First-principles data

Experiment gives ZnSe (zincblende, F-43m) a bulk modulus of 62 GPa (ultrasonic). ZnSe in Cmc21 was studied in r²SCAN, where its bulk modulus K equals 65 GPa.
Within EAM (force field), TiPt2Al in P4/mmm (remark: doubtful: it relaxed to a cell whose proportions differ from the given one's by over 8%) is found to have a bulk modulus K of 180 GPa.
Within DFT-LDA, Pt₁₂CrMn₃ in Im-3m is found to have a bulk modulus K of 274 GPa.
Ni₄PdCo in P3m1 was studied in GGA-PBEsol, where its bulk modulus K equals 223 GPa.
PdRb₂H₄ in I4/mmm was studied in HISS, where its bulk modulus K equals 14 GPa.
La4Sn3PbO4 in I4mm was studied in r²SCAN, where its bulk modulus K equals 64 GPa.
Within HSE, Pt₃Mo in P6₃/mmc is found to have a bulk modulus K of 297 GPa.
Within GGA-PBEsol, SnCuCa in P-62m is found to have a bulk modulus K of 62 GPa.
InCdLiTeSe₂ in P1 was studied in GGA-PBEsol, where its bulk modulus K equals 34 GPa.
TiSiSb in P4/nmm was studied in PET-OMAD-S (machine-learned potential), where its bulk modulus K equals 113 GPa.
Ca2ScPd4Ge3 in P-4m2 was studied in GGA-PBEsol, where its bulk modulus K equals 99 GPa.
ordered CoPTe₀.₆₂₅Se₀.₃₇₅ in P1 was studied in SevenNet-0 (machine-learned potential), where its bulk modulus K equals 110 GPa.
Within GGA-PBEsol, Bi₂GaZr₃Hf₃ in P-62m is found to have a bulk modulus K of 116 GPa.
ordered Hf₁.₅Zr₀.₅BiP in P3m1 was studied in PET-OMat-S (machine-learned potential), where its bulk modulus K equals 111 GPa.
Au₆PdMg in Fmmm was studied in GGA-PBEsol, where its bulk modulus K equals 158 GPa.
Sn₆Te₂Se₃ in C2 was studied in PET-OMAD-S (machine-learned potential), where its bulk modulus K equals 39 GPa.
Within GGA-PBEsol, HfW3N2 in P4mm is found to have a bulk modulus K of 324 GPa.
Ga₄Cu₄Sr in I4/m was studied in PET-OMat-S (machine-learned potential), where its bulk modulus K equals 68 GPa.
Within rVV10, ordered InSe₀.₇₅S₀.₂₅ in P2/m is found to have a bulk modulus K of 28 GPa.
ordered HfSn₀.₅Si₀.₅O₄ in Imm2 was studied in SevenNet-l3i5 (machine-learned potential), where its bulk modulus K equals 202 GPa.
SnAu₈ in I4/mmm was studied in r²SCAN, where its bulk modulus K equals 135 GPa.
Within EAM (force field), Ni₃Ti₇ in P6₃mc is found to have a bulk modulus K of 110 GPa.
Within GGA-PBEsol, Al3InAsSb3 in Cm is found to have a bulk modulus K of 55 GPa.
MnCo4Ni8 in C2/m was studied in GGA-PBEsol, where its bulk modulus K equals 210 GPa.
Within GGA-PBEsol, ordered Mg₀.₅Cd₀.₅Se₀.₅Te₀.₅ in R3m is found to have a bulk modulus K of 42 GPa.
Within GGA-PBEsol, Ag3ScAl2O6 in C2/m is found to have a bulk modulus K of 157 GPa.
Within HISS, Ti3Zn2O in P4132 is found to have a bulk modulus K of 162 GPa.
Within PET-MAD-S 1.6 (machine-learned potential), CuPt₃Sc₃Ge₂ in P-62m is found to have a bulk modulus K of 139 GPa.
Within MACE-MPA-0 (machine-learned potential), ordered Cd₀.₆Zn₀.₄Se₀.₄Te₀.₆ in R3m is found to have a bulk modulus K of 41 GPa.
NaLiMnI4 in I-4 was studied in PBE0-1/3, where its bulk modulus K equals 7 GPa.
cubic GaFeMn₂ was studied in GGA-PBEsol (remark: doubtful), where its bulk modulus K equals 186 GPa.
MoW₂Ta in Immm was studied in GGA-PBEsol, where its bulk modulus K equals 285 GPa.